Simulation summary

Crystal  Symmetry  Method  Result
(AsF3)(BF3)  P-1  r2SCAN+rVV10  magnetic moment 0.00 μB per atom
Al4Ge3  Amm2  r2SCAN  volume 19.0 Å³ per atom
ZrFe2Co2Al8  P4/nmm  r2SCAN  formation energy -0.43 eV per atom
Y2TiO3(O2)2  P212121  r2SCAN+rVV10  volume 11.8 Å³ per atom